Simulation summary

At the DFT (PBEsol) level, YAl2InO6 (R-3) shows a lowest Γ-point phonon frequency excluding acoustic modes (imaginary reported as negative) of 95.82 cm^-1, a mean clamped-ion dielectric constant of 3.684, a static refractive index n(0) averaged over directions of 1.919 and an optical anisotropy Δn (n_e − n_o) of 0.008.
At the r2SCAN meta-GGA level, bct Si (I4/mmm) (2 GPa) shows a lowest Γ-point phonon frequency excluding acoustic modes (imaginary reported as negative) of 151.5 cm^-1.
At the r2SCAN meta-GGA level, MgCN2 (R-3m) (+1% biaxial strain in the (0001) plane) shows a lowest Γ-point phonon frequency excluding acoustic modes (imaginary reported as negative) of 255.6 cm^-1, a mean clamped-ion dielectric constant of 3.197, a static refractive index n(0) averaged over directions of 1.788 and an optical anisotropy Δn (n_e − n_o) of 0.503.
According to r2SCAN meta-GGA, Al₅As₃Sb₂ (R3m) (same cell size and shape as Ga₅As₃Sb₂) has a lowest Γ-point phonon frequency excluding acoustic modes (imaginary reported as negative) of 43.43 cm^-1.
At the EAM (force field) level, Pd₅Mg (Cmmm) (1.5 GPa) shows a lowest Γ-point phonon frequency excluding acoustic modes (imaginary reported as negative) of 108.4 cm^-1.
At the r2SCAN+rVV10 level, GeSb₂Te₄ (R3m) shows a lowest Γ-point phonon frequency excluding acoustic modes (imaginary reported as negative) of 35.40 cm^-1.
At the HSE06 hybrid DFT level, InGa₂Y₃N₆ (C2/m) shows a lowest Γ-point phonon frequency excluding acoustic modes (imaginary reported as negative) of -307.7 cm^-1.
At the PET-MAD-S 1.6 (machine-learned potential) level, AuLiPd₂Sc₂ (Amm2) shows a lowest Γ-point phonon frequency excluding acoustic modes (imaginary reported as negative) of 38.32 cm^-1.